Relaxed structures from a DFT study of these cases, among others:
- a bilayer of GaSe-type Ga2SeTe (Se-Ga-Ga-Te from the bottom) on ZrSe2 in AbC AbbA stacking; sites lettered from the bottom, anions in capitals, strained to a common lattice
- a bilayer of GaSe-type Ga2SeTe (Se-Ga-Ga-Te from the bottom) on ZrSe2 in AbC BccB stacking; sites lettered from the bottom, anions in capitals, strained to a common lattice
- a bilayer of GaSe-type Ga2SeTe (Se-Ga-Ga-Te from the bottom) on ZrSe2 midway between AbC AbbA and AbC BccB stacking; sites lettered from the bottom, anions in capitals, strained to a common lattice
- a bilayer of GaSe-type Ga2SeTe (Se-Ga-Ga-Te from the bottom) on ZrSe2 in AbC CaaC stacking; sites lettered from the bottom, anions in capitals, strained to a common lattice
- a bilayer of GaSe-type Ga2SeTe (Se-Ga-Ga-Te from the bottom) on ZrSe2 sliding from AbC AbbA to AbC BccB stacking; sites lettered from the bottom, anions in capitals, strained to a common lattice
- a bilayer of GaSe-type Ga2SeTe (Se-Ga-Ga-Te from the bottom) on ZrSe2 with its upper layer shifted 1/6 of the cell's long diagonal from AbC CaaC stacking; sites lettered from the bottom, anions in capitals, strained to a common lattice
- a bilayer of GaSe-type Ga2SeTe (Se-Ga-Ga-Te from the bottom) on ZrSe2 with its upper layer shifted 5/12 of the cell's long diagonal from AbC CaaC stacking; sites lettered from the bottom, anions in capitals, strained to a common lattice
- a bilayer of GaSe-type Ga2SeTe (Se-Ga-Ga-Te from the bottom) on ZrSe2 with its upper layer shifted 7/12 of the cell's long diagonal from AbC CaaC stacking; sites lettered from the bottom, anions in capitals, strained to a common lattice

They can include metastable forms, forms that only their symmetry keeps from distorting, and reference structures, such as a clean host or a free molecule. Many lattices were held, and may come from another functional.

A free-standing sheet (2 Ga, 3 Se, 1 Te and 1 Zr atoms), relaxed in r2SCAN+rVV10:
7
Lattice="3.3377 -1.927 0 3.3377 1.927 0 0 0 26" pbc="T T F"
Se 0 0 7.093
Zr 2.225 0 8.634
Se 4.45 0 10.173
Se 4.45 0 13.994
Ga 0 0 15.112
Ga 0 0 17.538
Te 4.45 0 18.895

A free-standing sheet (2 Ga, 3 Se, 1 Te and 1 Zr atoms), relaxed in r2SCAN+rVV10 with the layers' lateral shift held:
7
Lattice="3.3377 -1.927 0 3.3377 1.927 0 0 0 26" pbc="T T F"
Se 0 0 7.243
Zr 2.229 0 8.783
Se 4.446 0 10.323
Se 5.58 0 13.861
Ga 1.123 0 14.979
Ga 1.098 0 17.405
Te 5.549 0 18.762

A free-standing sheet (2 Ga, 3 Se, 1 Te and 1 Zr atoms), relaxed in r2SCAN+rVV10:
7
Lattice="3.3377 -1.927 0 3.3377 1.927 0 0 0 26" pbc="T T F"
Se 0 0 7.436
Zr 2.225 0 8.976
Se 4.45 0 10.518
Se 0 0 13.646
Ga 2.225 0 14.763
Ga 2.225 0 17.189
Te 0 0 18.546

A free-standing sheet (2 Ga, 3 Se, 1 Te and 1 Zr atoms), relaxed in r2SCAN+rVV10 with the layers' lateral shift held:
7
Lattice="3.3377 -1.927 0 3.3377 1.927 0 0 0 26" pbc="T T F"
Se 6.674 0 7.397
Zr 2.224 0 8.938
Se 4.452 0 10.479
Se 0.548 0 13.694
Ga 2.778 0 14.81
Ga 2.787 0 17.236
Te 0.563 0 18.594

A free-standing sheet (2 Ga, 3 Se, 1 Te and 1 Zr atoms), relaxed in r2SCAN+rVV10 with the layers' lateral shift held:
7
Lattice="3.3377 -1.927 0 3.3377 1.927 0 0 0 26" pbc="T T F"
Se 6.674 0 7.348
Zr 2.226 0 8.888
Se 4.45 0 10.429
Se 1.11 0 13.736
Ga 3.339 0 14.853
Ga 3.338 0 17.28
Te 1.113 0 18.637

A free-standing sheet (2 Ga, 3 Se, 1 Te and 1 Zr atoms), relaxed in r2SCAN+rVV10 with the layers' lateral shift held:
7
Lattice="3.3377 -1.927 0 3.3377 1.927 0 0 0 26" pbc="T T F"
Se 0 0 7.349
Zr 2.227 0 8.889
Se 4.449 0 10.43
Se 1.673 0 13.729
Ga 3.899 0 14.847
Ga 3.889 0 17.273
Te 1.664 0 18.63

A free-standing sheet (2 Ga, 3 Se, 1 Te and 1 Zr atoms), relaxed in r2SCAN+rVV10:
7
Lattice="3.3377 -1.927 0 3.3377 1.927 0 0 0 26" pbc="T T F"
Se 0 0 7.358
Zr 2.225 0 8.898
Se 4.45 0 10.439
Se 2.225 0 13.704
Ga 4.45 0 14.821
Ga 4.45 0 17.247
Te 2.225 0 18.605

A free-standing sheet (2 Ga, 3 Se, 1 Te and 1 Zr atoms), relaxed in r2SCAN+rVV10 with the layers' lateral shift held:
7
Lattice="3.3377 -1.927 0 3.3377 1.927 0 0 0 26" pbc="T T F"
Se 0 0 7.23
Zr 2.22 0 8.77
Se 4.455 0 10.31
Se 3.322 0 13.87
Ga 5.551 0 14.988
Ga 5.577 0 17.414
Te 3.352 0 18.772

A free-standing sheet (2 Ga, 3 Se, 1 Te and 1 Zr atoms), relaxed in rev-vdW-DF2:
7
Lattice="3.3391 -1.9278 0 3.3391 1.9278 0 0 0 26" pbc="T T F"
Se 0 0 7.095
Zr 2.226 0 8.647
Se 4.452 0 10.197
Se 4.452 0 13.919
Ga 0 0 15.074
Ga 0 0 17.518
Te 4.452 0 18.908

A free-standing sheet (2 Ga, 3 Se, 1 Te and 1 Zr atoms), relaxed in rev-vdW-DF2 with the layers' lateral shift held:
7
Lattice="3.3391 -1.9278 0 3.3391 1.9278 0 0 0 26" pbc="T T F"
Se 0 0 7.238
Zr 2.231 0 8.789
Se 4.447 0 10.341
Se 5.582 0 13.79
Ga 1.124 0 14.945
Ga 1.099 0 17.39
Te 5.551 0 18.779

A free-standing sheet (2 Ga, 3 Se, 1 Te and 1 Zr atoms), relaxed in rev-vdW-DF2:
7
Lattice="3.3391 -1.9278 0 3.3391 1.9278 0 0 0 26" pbc="T T F"
Se 0 0 7.442
Zr 2.226 0 8.992
Se 4.452 0 10.547
Se 0 0 13.568
Ga 2.226 0 14.72
Ga 2.226 0 17.165
Te 0 0 18.555

A free-standing sheet (2 Ga, 3 Se, 1 Te and 1 Zr atoms), relaxed in rev-vdW-DF2 with the layers' lateral shift held:
7
Lattice="3.3391 -1.9278 0 3.3391 1.9278 0 0 0 26" pbc="T T F"
Se 6.677 0 7.402
Zr 2.226 0 8.953
Se 4.454 0 10.506
Se 0.545 0 13.616
Ga 2.777 0 14.769
Ga 2.791 0 17.214
Te 0.565 0 18.604

A free-standing sheet (2 Ga, 3 Se, 1 Te and 1 Zr atoms), relaxed in rev-vdW-DF2 with the layers' lateral shift held:
7
Lattice="3.3391 -1.9278 0 3.3391 1.9278 0 0 0 26" pbc="T T F"
Se 6.677 0 7.343
Zr 2.227 0 8.894
Se 4.452 0 10.446
Se 1.109 0 13.666
Ga 3.339 0 14.82
Ga 3.341 0 17.265
Te 1.115 0 18.655

A free-standing sheet (2 Ga, 3 Se, 1 Te and 1 Zr atoms), relaxed in rev-vdW-DF2 with the layers' lateral shift held:
7
Lattice="3.3391 -1.9278 0 3.3391 1.9278 0 0 0 26" pbc="T T F"
Se 6.677 0 7.337
Zr 2.229 0 8.887
Se 4.45 0 10.44
Se 1.673 0 13.665
Ga 3.899 0 14.819
Ga 3.892 0 17.264
Te 1.666 0 18.653

A free-standing sheet (2 Ga, 3 Se, 1 Te and 1 Zr atoms), relaxed in rev-vdW-DF2:
7
Lattice="3.3391 -1.9278 0 3.3391 1.9278 0 0 0 26" pbc="T T F"
Se 0 0 7.346
Zr 2.226 0 8.895
Se 4.452 0 10.449
Se 2.226 0 13.639
Ga 4.452 0 14.793
Ga 4.452 0 17.239
Te 2.226 0 18.629

A free-standing sheet (2 Ga, 3 Se, 1 Te and 1 Zr atoms), relaxed in rev-vdW-DF2 with the layers' lateral shift held:
7
Lattice="3.3391 -1.9278 0 3.3391 1.9278 0 0 0 26" pbc="T T F"
Se 0.001 0 7.225
Zr 2.22 0 8.776
Se 4.457 0 10.327
Se 3.325 0 13.8
Ga 5.555 0 14.955
Ga 5.577 0 17.399
Te 3.351 0 18.789

A free-standing sheet (2 Ga, 3 Se, 1 Te and 1 Zr atoms), relaxed in optB86b-vdW:
7
Lattice="3.3326 -1.9241 0 3.3326 1.9241 0 0 0 26" pbc="T T F"
Se 0 0 7.096
Zr 2.222 0 8.651
Se 4.444 0 10.204
Se 4.444 0 13.921
Ga 0 0 15.077
Ga 0 0 17.517
Te 4.444 0 18.908

A free-standing sheet (2 Ga, 3 Se, 1 Te and 1 Zr atoms), relaxed in optB86b-vdW with the layers' lateral shift held:
7
Lattice="3.3326 -1.9241 0 3.3326 1.9241 0 0 0 26" pbc="T T F"
Se 0 0 7.237
Zr 2.227 0 8.792
Se 4.438 0 10.346
Se 5.573 0 13.794
Ga 1.122 0 14.949
Ga 1.096 0 17.39
Te 5.539 0 18.78

A free-standing sheet (2 Ga, 3 Se, 1 Te and 1 Zr atoms), relaxed in optB86b-vdW:
7
Lattice="3.3326 -1.9241 0 3.3326 1.9241 0 0 0 26" pbc="T T F"
Se 0 0 7.435
Zr 2.222 0 8.989
Se 4.444 0 10.547
Se 0 0 13.576
Ga 2.222 0 14.728
Ga 2.222 0 17.169
Te 0 0 18.562

A free-standing sheet (2 Ga, 3 Se, 1 Te and 1 Zr atoms), relaxed in optB86b-vdW with the layers' lateral shift held:
7
Lattice="3.3326 -1.9241 0 3.3326 1.9241 0 0 0 26" pbc="T T F"
Se 6.664 0 7.399
Zr 2.221 0 8.953
Se 4.446 0 10.509
Se 0.544 0 13.622
Ga 2.771 0 14.775
Ga 2.786 0 17.216
Te 0.564 0 18.608

A free-standing sheet (2 Ga, 3 Se, 1 Te and 1 Zr atoms), relaxed in optB86b-vdW with the layers' lateral shift held:
7
Lattice="3.3326 -1.9241 0 3.3326 1.9241 0 0 0 26" pbc="T T F"
Se 6.664 0 7.341
Zr 2.223 0 8.895
Se 4.444 0 10.451
Se 1.107 0 13.67
Ga 3.333 0 14.825
Ga 3.334 0 17.266
Te 1.113 0 18.657

A free-standing sheet (2 Ga, 3 Se, 1 Te and 1 Zr atoms), relaxed in optB86b-vdW with the layers' lateral shift held:
7
Lattice="3.3326 -1.9241 0 3.3326 1.9241 0 0 0 26" pbc="T T F"
Se 6.664 0 7.336
Zr 2.225 0 8.889
Se 4.442 0 10.445
Se 1.67 0 13.668
Ga 3.892 0 14.823
Ga 3.884 0 17.264
Te 1.662 0 18.656

A free-standing sheet (2 Ga, 3 Se, 1 Te and 1 Zr atoms), relaxed in optB86b-vdW:
7
Lattice="3.3326 -1.9241 0 3.3326 1.9241 0 0 0 26" pbc="T T F"
Se 0 0 7.344
Zr 2.222 0 8.897
Se 4.444 0 10.454
Se 2.222 0 13.643
Ga 4.444 0 14.798
Ga 4.444 0 17.239
Te 2.222 0 18.631

A free-standing sheet (2 Ga, 3 Se, 1 Te and 1 Zr atoms), relaxed in optB86b-vdW with the layers' lateral shift held:
7
Lattice="3.3326 -1.9241 0 3.3326 1.9241 0 0 0 26" pbc="T T F"
Se 0.001 0 7.225
Zr 2.216 0 8.78
Se 4.449 0 10.334
Se 3.317 0 13.803
Ga 5.543 0 14.958
Ga 5.568 0 17.398
Te 3.346 0 18.789

A free-standing sheet (2 Ga, 3 Se, 1 Te and 1 Zr atoms), relaxed in LDA:
7
Lattice="3.2813 -1.8945 0 3.2813 1.8945 0 0 0 26" pbc="T T F"
Se 0 0 7.214
Zr 2.188 0 8.751
Se 4.375 0 10.289
Se 4.375 0 13.906
Ga 0 0 15.038
Ga 0 0 17.435
Te 4.375 0 18.804

A free-standing sheet (2 Ga, 3 Se, 1 Te and 1 Zr atoms), relaxed in LDA with the layers' lateral shift held:
7
Lattice="3.2813 -1.8945 0 3.2813 1.8945 0 0 0 26" pbc="T T F"
Se 0 0 7.364
Zr 2.192 0 8.901
Se 4.371 0 10.44
Se 5.483 0 13.772
Ga 1.103 0 14.904
Ga 1.082 0 17.301
Te 5.457 0 18.672

A free-standing sheet (2 Ga, 3 Se, 1 Te and 1 Zr atoms), relaxed in LDA:
7
Lattice="3.2813 -1.8945 0 3.2813 1.8945 0 0 0 26" pbc="T T F"
Se 0 0 7.592
Zr 2.188 0 9.127
Se 4.375 0 10.676
Se 0 0 13.532
Ga 2.188 0 14.661
Ga 2.188 0 17.059
Te 0 0 18.436

A free-standing sheet (2 Ga, 3 Se, 1 Te and 1 Zr atoms), relaxed in LDA with the layers' lateral shift held:
7
Lattice="3.2813 -1.8945 0 3.2813 1.8945 0 0 0 26" pbc="T T F"
Se 6.56 0 7.543
Zr 2.188 0 9.079
Se 4.377 0 10.625
Se 0.534 0 13.587
Ga 2.727 0 14.717
Ga 2.744 0 17.115
Te 0.557 0 18.49

A free-standing sheet (2 Ga, 3 Se, 1 Te and 1 Zr atoms), relaxed in LDA with the layers' lateral shift held:
7
Lattice="3.2813 -1.8945 0 3.2813 1.8945 0 0 0 26" pbc="T T F"
Se 6.561 0 7.479
Zr 2.19 0 9.015
Se 4.375 0 10.558
Se 1.09 0 13.641
Ga 3.281 0 14.772
Ga 3.283 0 17.17
Te 1.096 0 18.543

A free-standing sheet (2 Ga, 3 Se, 1 Te and 1 Zr atoms), relaxed in LDA with the layers' lateral shift held:
7
Lattice="3.2813 -1.8945 0 3.2813 1.8945 0 0 0 26" pbc="T T F"
Se 6.561 0 7.469
Zr 2.191 0 9.003
Se 4.373 0 10.547
Se 1.643 0 13.643
Ga 3.832 0 14.775
Ga 3.825 0 17.173
Te 1.638 0 18.546

A free-standing sheet (2 Ga, 3 Se, 1 Te and 1 Zr atoms), relaxed in LDA:
7
Lattice="3.2813 -1.8945 0 3.2813 1.8945 0 0 0 26" pbc="T T F"
Se 0 0 7.478
Zr 2.188 0 9.012
Se 4.375 0 10.557
Se 2.188 0 13.618
Ga 4.375 0 14.749
Ga 4.375 0 17.147
Te 2.188 0 18.522

A free-standing sheet (2 Ga, 3 Se, 1 Te and 1 Zr atoms), relaxed in LDA with the layers' lateral shift held:
7
Lattice="3.2813 -1.8945 0 3.2813 1.8945 0 0 0 26" pbc="T T F"
Se 0.002 0 7.344
Zr 2.182 0 8.88
Se 4.379 0 10.42
Se 3.27 0 13.787
Ga 5.46 0 14.92
Ga 5.479 0 17.317
Te 3.291 0 18.687

A free-standing sheet (2 Ga, 3 Se, 1 Te and 1 Zr atoms), relaxed in r2SCAN+rVV10 with the layers' lateral shift held:
7
Lattice="3.3377 -1.927 0 3.3377 1.927 0 0 0 26" pbc="T T F"
Se 3.337 1.926 7.297
Zr 2.226 -0.003 8.838
Se 4.45 0.004 10.378
Se 1.112 0.467 13.787
Ga 3.34 0.473 14.905
Ga 3.337 0.493 17.331
Te 1.111 0.494 18.688
